Simulation summary

| Crystal | Space group | Case | Functional | Remark | Result |
|---|---|---|---|---|---|
| P2ScTi | No. 123 | - | PBEsol | - | Debye temperature derived from elastic moduli 573.8 K |
| InMgPt2 | No. 123 | - | r2SCAN | - | formation energy per atom -0.7 eV atom⁻¹ |
| HfO3Sn | No. 160 | -3% biaxial strain parallel to (0001) | r2SCAN | - | V/N 14 Å³ per atom |
| CuPd2V | No. 123 | - | PET-OMAD-S (machine-learned potential) | - | K0 189 GPa |
| GaIrRhZn | No. 216 | - | HSE06 | - | single-crystal elastic constant C44 117.1 GPa; Poisson's ratio (Hill) 0.293; longitudinal wave velocity of the polycrystalline aggregate 5.270 km s⁻¹; aggregate shear-wave velocity VS 2.849 km s⁻¹; Debye temperature derived from elastic moduli 397.9 K |
| CaGePdRuSi | No. 20 | - | r2SCAN | - | V/N 17 Å³ per atom |
| CaFeOS | No. 4 | -2.4% biaxial strain parallel to (100) | PBEsol+DMFT | - | largest long-lived d-shell local moment in the paramagnetic state 3.774 Bohr magnetons; maximum equal-time d-shell moment 3.807 Bohr magnetons |
| Co3Ni | No. 221 | pressurized to 6 GPa | HISS | without LO-TO splitting | highest-frequency Γ mode without LO–TO splitting 314 1/cm |
| NbO9TiW | No. 156 | - | PET-OMat-S (machine-learned potential) | - | V/N 15 Å³ per atom |
| ordered MoTe0.5Se1.5 | No. 12 | - | r²SCAN+D3(BJ) | - | harmonic mean of the directional hole effective masses 1.145 m_0; highest Γ-point phonon frequency of the simulation cell 340.8 1/cm |
| rock-salt GaTe | - | +6.75% shear, axes [001] and [110] | HISS | doubtful | strain energy per atom 1.128 meV/atom |
| MgZn3S4 | P-4m2 | - | PBEsol | - | V/N 20 Å³ per atom |